Computed values

[r²SCAN] PdZnPb2O6 in R3, #146: hole mass (harmonic mean over directions) = 1.710 m_e